Simulation summary

DFT (PBE) predicts that HfTiN2 [C2/m] (+2.4% biaxial strain in the (001) plane) has a DOS within ~0.2 eV of E_F of 0.452 states/eV per atom, a ΔE vs. the undeformed cell of 19.41 meV per atom and an average in-plane stress (σ_xx + σ_yy)/2 (tensile > 0) of 11.54 GPa.